When InGa3Al2N6 (P-4m2) is calculated with MACE-MPA-0 (machine-learned potential), the elastic constant C44 is 123.6 GPa.